DFT results

- slab model of the orthorhombic Pca21 ZrO2 (101) surface (free-standing, 8 cation layers), polar axis c, in-plane lattice relaxed, with areas as cut, with 1 × (OH⁻ added on the positive face and H⁺ added on the negative face) per 37 Å² cell: r2SCAN+rVV10 (remark: not checked against measurements; sensitive to the arrangement of H; the k-mesh can miss a band edge) ionization potential E_vac − E_VBM at the positively polarized surface 6.19 eV, ionisation potential at the negatively polarised face 6.28 eV, electron affinity (EA) on the face with positive polarisation charge 2.04 eV, E_vac − E_CBM at the negative polar face 2.12 eV, calculated E_gap (counting any surface states) 4.15 eV
- unsupported 8-cation-layer Hf0.5Zr0.5O2 (100) slab cleaved from the tetragonal P42/nmc phase, top and bottom each with 1 replacement(s) of one O by 2 F per 37 Å² cell, alternating atomic layers of Hf and Zr, (hkl) in the 3.6 × 3.6 × 5.2 Å setting: one-shot HSE06 on r2SCAN+rVV10 orbitals and geometries (remark: not checked against measurements; it may have no barrier to the lower form; only metastable; the k-mesh can miss a band edge) ionisation potential averaged over the two faces 9.01 eV, Eea averaged over the two sides 3.14 eV, calculated E_gap (counting any surface states) 5.87 eV